- A15 Nb₃Au, germanium substituting for gold (GeAu), 1 in 8: r2SCAN substitution energy -1.04 eV
- In3GaS4 in P2/m, Se substituting for S (site 1 of 4), 1 in 16: r2SCAN substitution energy 0.20 eV
- Hf2Zr3Se10 in P-1, As substituting for Se (site 3 of 5), 1 in 20: rVV10 substitution energy 1.84 eV
- trigonal ordered Ba₀.₅Sr₀.₅AgP in P-3m1, #164, tellurium substituting for phosphorus (TeP), 1 in 8: PET-OMat-S+D3(BJ) (machine-learned potential) substitution energy -0.16 eV
- trigonal Fe1 Sb2 Zr6 in P31m, #157, scandium substituting for zirconium (ScZr) (14-fold site), 1 in 18: r2SCAN+SOC (remark: doubtful: it includes the strain energy of another functional's geometry) substitution energy 0.07 eV
- HfTi7N8 in C2/m, Mo substituting for Ti (site 4 of 4), 1 in 21: r2SCAN (remark: doubtful) substitution energy 3.15 eV
- tetragonal Ta2 W3 in P4/mmm, #123, titanium substituting for tungsten (TiW) (site 3 of 4), 1 in 24: r2SCAN substitution energy 0.18 eV
- stannite Cu₂ZnGeSe₄ in I-42m, #121, gallium substituting for germanium (GaGe), 1 in 4: LDA (remark: doubtful: it includes the strain energy of another functional's geometry) substitution energy -0.87 eV
- trigonal Sn2 Ta1 in P3₂12, #153, lead substituting for tin (PbSn), 1 in 18: PET-OMat-S (machine-learned potential) substitution energy 0.86 eV
- triclinic Al2 Cd1 S3 Se1 in P1, #1, bromine substituting for selenium (BrSe), 1 in 5: HSE06 (remark: doubtful: it includes the strain energy of another functional's geometry) substitution energy 2.02 eV
- ScCo in Pm-3m, Hf substituting for Sc, 1 in 16: r2SCAN+rVV10 substitution energy -0.51 eV
- tetragonal Hf3 Pd5 in P4/mmm, #123, zinc substituting for palladium (ZnPd) (site 2 of 3), 1 in 20: SevenNet-l3i5 (machine-learned potential) substitution energy 0.70 eV
- monoclinic Sb1 Sc4 Te3 in C2/m, #12, selenium substituting for tellurium (SeTe) (site 1 of 2), 1 in 18: r2SCAN+D3(BJ)+SOC (remark: doubtful: it includes the strain energy of another functional's geometry) substitution energy -0.73 eV
- trigonal N3 Ti2 Zr1 in P-3m1, #164, phosphorus substituting for nitrogen (PN) (site 4 of 4), 1 in 24: HSE06 substitution energy 4.29 eV
- cubic H1 K3 Te1 in Pm-3m, #221, sulfur substituting for tellurium (STe), 1 in 8: LDA (remark: doubtful: it includes the strain energy of another functional's geometry) substitution energy 0.16 eV
- Ta4FeP in P4/mcc, Ni substituting for Fe, 1 in 4: MS-PBEl (remark: doubtful: it includes the strain energy of another functional's geometry) substitution energy -0.59 eV
- monoclinic ordered Ge₀.₇₅Si₀.₂₅C in Pm, #6, gallium substituting for silicon (GaSi), 1 in 4: SG4 (remark: doubtful: it includes the strain energy of another functional's geometry) substitution energy 0.05 eV
- triclinic ordered MoSSe₀.₇₅Te₀.₂₅ in P1, #1, iodine substituting for sulfur (IS) (site 1 of 4), 1 in 8: LDA (remark: doubtful: it includes the strain energy of another functional's geometry) substitution energy 1.63 eV
- hexagonal Ge3 Sc5 in P6₃/mcm, #193, silver substituting for scandium (AgSc) (15-fold site), 1 in 20: r2SCAN+D3(BJ) substitution energy 2.03 eV
- scheelite-type ZrSiO₄, bromine substituting for oxygen (BrO), 1 in 16: r2SCAN+rVV10 substitution energy 7.83 eV
- AlB2-type NbB₂, platinum substituting for niobium (PtNb), 1 in 8: PBEsol substitution energy 4.13 eV
- tetragonal Ca1 Ir4 Si4 Zr1 in P4/mmm, #123, germanium substituting for silicon (GeSi) (site 2 of 2), 1 in 16: HSE06 (remark: doubtful: it includes the strain energy of another functional's geometry) substitution energy 0.68 eV
- tetragonal ordered Mg₀.₂₅Hg₀.₂₅Zn₀.₅S in I-42m, #121, selenium substituting for sulfur (SeS), 1 in 16: HSE06 substitution energy 0.20 eV
- orthorhombic Hg1 Mg2 S3 in Fdd2, #43, gallium substituting for mercury (GaHg), 1 in 4: MACE-MPA-0 (machine-learned potential) substitution energy -0.69 eV
- wurtzite-stannite MgCu₂SiSe₄, cadmium substituting for silicon (CdSi), 1 in 4: r2SCAN+SOC (remark: doubtful: it includes the strain energy of another functional's geometry) substitution energy 0.88 eV
- kesterite Cu₂ZnGeS₄ in I-4, #82, hafnium substituting for copper (HfCu) (site 1 of 2), 1 in 10: PBEsol substitution energy 0.39 eV
- monoclinic P4 W1 in C2/c, #15, tellurium substituting for phosphorus (TeP) (next to 2 P and 2 W), 1 in 24: mBEEF (remark: doubtful: it includes the strain energy of another functional's geometry) substitution energy 2.34 eV
- KCdCO3F in P-6c2, Ba substituting for K, 1 in 6: r2SCAN substitution energy -0.90 eV
- 4H-NbSe2 in P-6m2, Sn substituting for Nb (site 1 of 3), 1 in 16: rev-vdW-DF2 (remark: doubtful: it includes the strain energy of another functional's geometry) substitution energy 3.69 eV
- CuCNS in P63mc, In substituting for Cu, 1 in 18: r2SCAN substitution energy 0.82 eV
- anti-ThCr2Si2-type La₂BiO₂, beryllium substituting for bismuth (BeBi), 1 in 5: PBEsol substitution energy 3.29 eV
- hexagonal Ga2S3 in P61, Rh substituting for Ga (site 2 of 2), 1 in 12: PBEsol substitution energy 1.55 eV